Within r2SCAN, FeIn₆Rh (No. 31) is found to have a bulk modulus B of 74 GPa.

FFeO₃Ti (No. 9) was studied in HSE06, where its HSE06 mean altermagnetic band splitting equals 0.139 eV.

BiCoSi₂ (No. 59) was studied in r2SCAN+rVV10, where its mean atomic volume equals 18.4 Å3/atom.

BCoFe (No. 127) was studied in revTPSS, where its mean atomic volume equals 8.6 Å3/atom.

Within r2SCAN, a (001) slab of Li₅MgMn₂N₃S (No. 7) (remark: perhaps lowered by a distortion) is found to have a specific surface energy of 1.05 J/m².

Within r2SCAN, AgAu₂O₄ (No. 65) is found to have a maximum local magnetic moment of 0.36 Bohr magnetons, a μ_0M_s of 0.00 T and an energetic preference for ferromagnetism over the lowest-lying alternative ordering of -16 meV per magnetic atom.

O₆RhRu₂ (No. 136) was studied in r2SCAN, where its mean atomic volume equals 10.4 Å3/atom.

Within r2SCAN+rVV10, HfGeF8 (C2/c) is found to have a mean atomic volume of 11.9 Å3/atom.

Within r2SCAN+rVV10, WO₃ (tungsten trioxide) (No. 161) is found to have a ΔE_f of -2.33 eV/atom. Measurements on WO3 (yellow, P21/c) find a formation enthalpy of -840 kJ/mol, or -2.18 eV/atom (298 K).

O₂₄Ti₁₅Y (No. 1) was studied in r2SCAN+U, where its shear modulus equals 68 GPa and its Young's modulus E equals 181 GPa.

corundum-type Mg₄Nb₂O₉ (gap: HSE06, wavelength: 589, thickness: 500) was studied in r2SCAN with independent particles and HSE06's gap, where absorption reaches 1 per μm, where its absorption onset (α = 1 μm⁻¹) equals 5.31 eV.

InN₃SiSn (No. 31) was studied in r2SCAN+rVV10, where its mass density equals 5.90 g/cc, its energy relative to the most stable decomposition products equals 94 meV per atom and its cohesive energy equals 4.70 eV/atom.

Within r2SCAN+U, Fe₂MoO₆ (No. 109) is found to have a largest altermagnetic band splitting of 0.44 eV, an average altermagnetic (AM) splitting of opposite-spin bands of 0.107 eV and an energy gain of the most stable altermagnetic configuration over the lowest non-altermagnetic one of 12.1 meV per magnetic atom.

CoSbO3 (R-3) was studied in r2SCAN+U+rVV10, where its mass density equals 5.81 g/cc and its energy relative to the most stable decomposition products equals 48 meV per atom.

Al₁₉Co₆ (No. 12) was studied in PBEsol+DMFT at 600 K with a fixed double counting, paramagnetic, where its energy gap from paramagnetic DMFT equals 0.0 eV, its m*/m_band (DMFT) equals 1.13, its DMFT electronic specific heat coefficient per formula unit equals 18.9 mJ/(mol K²), its DMFT instantaneous local magnetic moment equals 1.33 Bohr magnetons and its long-time local moment from DMFT equals 0.06 Bohr magnetons.

A (112̄0) slab of Fe₈Nb₃Zr (No. 156) was studied in PBEsol, where its specific surface energy equals 3.05 J/m².

Be₁₉N₁₀S₂Si (No. 194) was studied in r2SCAN, where its mass density equals 2.66 g/cc and its cohesive energy equals 5.01 eV/atom.

Within r2SCAN, Cl₁₂K₂Pt₃Ti (No. 2) is found to have a mass density of 3.86 g/cc, an energy relative to the most stable decomposition products of 63 meV per atom and a cohesive energy of 3.45 eV/atom.

Within r2SCAN, Al₄CoFe₄Ge (No. 83) is found to have a ΔE_f of -0.18 eV/atom.

Within r2SCAN+rVV10, ZrNbMoS5 (Cm) is found to have a mean atomic volume of 18.7 Å3/atom.

Within r2SCAN, VH₂ (vanadium dihydride) (No. 139) is found to have a calculated band gap of 0.00 eV.

Within r2SCAN, Ba₂BeO₅Sr₂ (No. 12) is found to have a mean atomic volume of 16.4 Å3/atom.

Within r2SCAN+rVV10, CHfO₄ (No. 61) is found to have a mass density of 6.78 g/cc, an energy relative to the most stable decomposition products of 6 meV per atom and a cohesive energy of 6.92 eV/atom.

B₂Fe₂Mn (No. 65) was studied in r2SCAN, where its energy gain of noncollinear order over the lowest collinear state equals 0.0 meV per magnetic atom, its stabilisation energy of non-collinear magnetic order at fixed crystal structure equals 0.0 meV per magnetic atom, its E(lowest coplanar or collinear) − E(noncoplanar) equals 0.0 meV per magnetic atom, its E(trial's own order) − E(lowest order found, collinear or not) equals 0.0 meV per magnetic atom, its net magnetisation per magnetic atom with non-collinear spins allowed equals 2.31 Bohr magnetons and its magnetisation with non-collinear order allowed equals 1.77 T.